Simulation summary

Crystal & System & Theory & Remark & Result \\
\hline
gas-phase addition MoO2(acac)2 + Si2H6 → Mo(SiH3O)2(acac)2 & acac: acetylacetonate & ωB97X-D3(BJ) & - & ΔS of reaction at 1 bar and 298 K -146.9 J/(mol K); change in zero-point energy on reaction 10.3 kJ mol⁻¹ \\
the gas-phase oxidative addition RhCl(CO)2 + PH3 → RhH(PH2)Cl(CO)2 & - & ωB97X-D3(BJ) & a species has a lower, rearranged form; the bond is only partly broken in the product & ΔS of reaction at 1 bar and 298 K -149.0 J/(mol K); change in zero-point energy on reaction 4.5 kJ mol⁻¹ \\
exchange reaction SiH(OCH3)3(g) + SiH4(g) → SiH2(OCH3)2(g) + SiH3OCH3(g) & - & ωB97X-D3(BJ) & - & ΔS of reaction at 1 bar and 298 K 22.4 J/(mol K); change in zero-point energy on reaction 3.4 kJ mol⁻¹ \\
exchange reaction ScBr3(g) + SiH(CH3)3(g) → ScHBr2(g) + SiBr(CH3)3(g) & - & ωB97X-D3(BJ) & - & ΔS of reaction at 1 bar and 298 K 13.9 J/(mol K); change in zero-point energy on reaction -7.0 kJ mol⁻¹ \\
the gas-phase ligand exchange TaH3Br2 + SiH4 → TaH4Br + SiH3Br & - & ωB97X-D3(BJ) & - & ΔS of reaction at 1 bar and 298 K 18.5 J/(mol K); change in zero-point energy on reaction -4.5 kJ mol⁻¹ \\
exchange reaction In(C2H5)2Cl(g) + Zn(C2H5)2(g) → In(C2H5)3(g) + Zn(C2H5)Cl(g) & - & ωB97X-D3(BJ) & - & ΔS of reaction at 1 bar and 298 K -16.4 J/(mol K); change in zero-point energy on reaction -1.4 kJ mol⁻¹ \\
gas-phase formation of Ru(OOH)Cl3 and HCl from RuCl4 and H2O2 by protonolysis & - & ωB97X-D3(BJ) & a ground state's spin is unsure & ΔS of reaction at 1 bar and 298 K -4.7 J/(mol K); change in zero-point energy on reaction -8.5 kJ mol⁻¹ \\
the gas-phase protolysis ReF6 + HN(CH3)2 → Re(N(CH3)2)F5 + HF & - & ωB97X-D3(BJ) & - & ΔS of reaction at 1 bar and 298 K -12.5 J/(mol K); change in zero-point energy on reaction -6.1 kJ mol⁻¹ \\
gas-phase reaction MoCl5 + SiH(OSiH3)3 → MoHCl4 + SiCl(OSiH3)3 & second reactant: a molecular model of a hydride; surface modeled: silica & ωB97X-D3(BJ) & - & ΔS of reaction at 1 bar and 298 K 23.3 J/(mol K) \\
exchange reaction Pt(CH2CHCH2)2(g) + AlH3(g) → PtH(CH2CHCH2)(g) + AlH2(CH2CHCH2)(g) & - & ωB97X-D3(BJ) & - & ΔS of reaction at 1 bar and 298 K 55.3 J/(mol K); change in zero-point energy on reaction 2.7 kJ mol⁻¹ \\
gas-phase abstraction Rh(EtCp)(chd) + Br → Rh(cyclo[C(CH2CH2)CHCHCHCH])(chd) + HBr & chd: 1,3-cyclohexadiene & ωB97X-D3(BJ) & - & ΔS of reaction at 1 bar and 298 K 31.4 J/(mol K); change in zero-point energy on reaction -23.7 kJ mol⁻¹ \\
gas-phase reaction Hf(N(CH3)2)3Cp + SiH3NHSiH3 → Hf(N(SiH3)2)(N(CH3)2)3 + CpH & second reactant: a molecular model of an imide bridge; surface modeled: silicon nitride & ωB97X-D3(BJ) & - & ΔS of reaction at 1 bar and 298 K 8.8 J/(mol K) \\